compound	space group	system	functional	remark	result
Cu2GaAlO4	#164	(0001) in-plane biaxial strain of +1.6%	DFT-r2SCAN	-	total energy per atom referenced to zero strain 5.046 meV atom⁻¹; average in-plane stress (σxx + σyy)/2 (tensile > 0) 5.037 GPa
p-chloranil (C6Cl4O2)	-	(001) in-plane biaxial strain of +4.5%	rVV10	-	total energy per atom referenced to zero strain 2.786 meV atom⁻¹; average in-plane stress (σxx + σyy)/2 (tensile > 0) 0.527 GPa
ScTaC2	#59	-3% [100] uniaxial strain, lateral dimensions fixed	SevenNet-0 (machine-learned potential)	-	total energy per atom referenced to zero strain 13.82 meV atom⁻¹; uniaxial stress (tension positive) -12.18 GPa
Al5Ga3N8	#21	under uniaxial strain of -0.75% in the [100] direction	PET-MAD-S 1.6 (machine-learned potential)	-	total energy per atom referenced to zero strain 0.733 meV atom⁻¹; uniaxial stress (tension positive) -3.623 GPa
K6ZnCdH10	#121	ε_biax = +2% in the (001) plane, all other strains zero	PET-OMat-S (machine-learned potential)	-	total energy per atom referenced to zero strain 1.503 meV atom⁻¹; average in-plane stress (σxx + σyy)/2 (tensile > 0) 0.614 GPa
TaAs	#109	+5.4% shear deformation between [110] and [001]	PET-OMAD-S (machine-learned potential)	-	total energy per atom referenced to zero strain 13.82 meV atom⁻¹; shear stress component 4.813 GPa
wollastonite-type CaGeO3	-	(001) in-plane biaxial strain of +1.6%	DFT-PBEsol	-	total energy per atom referenced to zero strain 3.339 meV atom⁻¹; average in-plane stress (σxx + σyy)/2 (tensile > 0) 2.518 GPa
Mg2Pb3Se3S2	#44	under uniaxial strain of -0.75% in the [100] direction	SevenNet-0 (machine-learned potential)	-	total energy per atom referenced to zero strain 0.282 meV atom⁻¹; uniaxial stress (tension positive) -0.477 GPa
ScHf2Fe9	#166	ε_biax = +4.5% in the (0001) plane, all other strains zero	DFT-PBEsol	doubtful	total energy per atom referenced to zero strain 51.85 meV atom⁻¹
Zr2PtNiSi4	#6	(100) in-plane biaxial strain of +3%	PET-OMat-S (machine-learned potential)	-	total energy per atom referenced to zero strain 13.80 meV atom⁻¹; average in-plane stress (σxx + σyy)/2 (tensile > 0) 4.787 GPa
La2AlSi	Amm2	-1.5% biaxial strain in the (010) plane	PET-OMat-S (machine-learned potential)	-	total energy per atom referenced to zero strain 3.582 meV atom⁻¹; average in-plane stress (σxx + σyy)/2 (tensile > 0) -1.420 GPa
Al4CO4	#36	under uniaxial strain of +1.5% in the [001] direction	DFT-PBEsol	-	total energy per atom referenced to zero strain 1.261 meV atom⁻¹; uniaxial stress (tension positive) 2.274 GPa
anti-ThCr2Si2-type Gd2BiO2	-	(001) in-plane biaxial strain of +1%	CHGNet 0.3.0 (machine-learned potential)	-	total energy per atom referenced to zero strain 1.839 meV atom⁻¹; average in-plane stress (σxx + σyy)/2 (tensile > 0) 1.298 GPa
Mo2VReS8	#44	(010) in-plane biaxial strain of +2.4%	rev-vdW-DF2	-	total energy per atom referenced to zero strain 15.86 meV atom⁻¹; average in-plane stress (σxx + σyy)/2 (tensile > 0) 5.971 GPa
CuHg2InS4	#8	(100) in-plane biaxial strain of -3.6%	DFT-r2SCAN	-	total energy per atom referenced to zero strain 19.94 meV atom⁻¹; average in-plane stress (σxx + σyy)/2 (tensile > 0) -3.754 GPa
Mo3CrAl2C2	P3m1	+2.25% shear strain between [1-100] and [11-20]	SevenNet-0 (machine-learned potential)	-	total energy per atom referenced to zero strain 1.223 meV atom⁻¹; shear stress component 1.355 GPa
GaAl5N5Sb	#156	ε_biax = +2.25% in the (0001) plane, all other strains zero	rev-vdW-DF2	doubtful: two programs disagree under rev-vdW-DF2	total energy per atom referenced to zero strain 14.29 meV atom⁻¹
Pd7Al	#139	ε_biax = +1.6% in the (001) plane, all other strains zero	MEAM (force field)	-	total energy per atom referenced to zero strain 8.890 meV atom⁻¹; average in-plane stress (σxx + σyy)/2 (tensile > 0) 5.976 GPa
Sc2Cu2Ga	#127	under uniaxial strain of +2.4% in the [110] direction	PET-OMat-S (machine-learned potential)	-	total energy per atom referenced to zero strain 2.766 meV atom⁻¹; uniaxial stress (tension positive) 2.182 GPa
NaBeAs	#194	ε_biax = +2% in the (10-10) plane, all other strains zero	PET-OMAD-S (machine-learned potential)	-	total energy per atom referenced to zero strain 5.053 meV atom⁻¹; average in-plane stress (σxx + σyy)/2 (tensile > 0) 2.084 GPa
Rb2PdH6	#225	ε_biax = +1% in the (001) plane, all other strains zero	PET-OMat-S+D3(BJ) (machine-learned potential)	-	total energy per atom referenced to zero strain 0.372 meV atom⁻¹; average in-plane stress (σxx + σyy)/2 (tensile > 0) 0.352 GPa
TaCu6Al5	Cmmm	+0.8% biaxial strain in the (001) plane	PET-OMAD-S (machine-learned potential)	-	total energy per atom referenced to zero strain 0.547 meV atom⁻¹; average in-plane stress (σxx + σyy)/2 (tensile > 0) 0.848 GPa
SrCF	#12	(001) in-plane biaxial strain of -1.5%	DFT-r2SCAN	-	total energy per atom referenced to zero strain 2.877 meV atom⁻¹; average in-plane stress (σxx + σyy)/2 (tensile > 0) -1.602 GPa
tetragonal Nb4N3	-	+6.75% shear deformation between [001] and [100]	CHGNet 0.3.0 (machine-learned potential)	-	total energy per atom referenced to zero strain 4.437 meV atom⁻¹; shear stress component 1.909 GPa